formula; symmetry; system; theory; remark; surface energy σ [J/m²]; observed
WC-type MoC (11-20) surface; -; film 7.3 angstroms in thickness; PET-OMAD-S (machine-learned potential); -; 3.60; -
orthorhombic Ga (100) surface; Cmce, No. 64; film 9.1 angstroms in thickness; PET-OMAD-S (machine-learned potential); -; 0.59; Ga (Cmce): mean surface energy 0.767 J/m² (283 to 293 K)
LiBC5; Amm2; (010) surface, 7.6 Å film; RPBE; doubtful: it includes the strain energy of another functional's geometry; 2.99; -
NiSb2; Pnnm; (010) surface, 6.4 Å film; DFT-LDA; -; 1.16; -
hexagonal ZrGe (10-10) surface; P6_3/mmc, No. 194; film 6.6 angstroms in thickness; MACE-MPA-0 (machine-learned potential); -; 1.14; -
cubic WMn2Sn (110) surface; Fm-3m, No. 225; film 4.3 angstroms in thickness; r2SCAN meta-GGA; doubtful: it includes the strain energy of another functional's geometry; 2.06; -
TaNbN2; P-6m2; (11-20) surface, 4.5 Å film; DFT (PBEsol); doubtful: it includes the strain energy of another functional's geometry; 2.90; -
hexagonal Na3Sb (0001) surface; P6_3/mmc, No. 194; film 4.7 angstroms in thickness; DFT-LDA; doubtful: it includes the strain energy of another functional's geometry; 0.33; -
GeCSi6; Cm; (010) surface, 9.1 Å film; r2SCAN meta-GGA; -; 1.33; -
InGaSb2; P3m1; (11-20) surface, 6.8 Å film; vdW-DF-cx; doubtful: it includes the strain energy of another functional's geometry; 0.49; -
tetragonal ordered Ta0.5Nb0.5C (110) surface; P4/mmm, No. 123; film 8.9 angstroms in thickness; DFT (PBE); doubtful: it includes the strain energy of another functional's geometry; 1.44; -
tetragonal RhCuAl4 (100) surface; I422, No. 97; film 12.1 angstroms in thickness; DFT (PBE); -; 1.49; -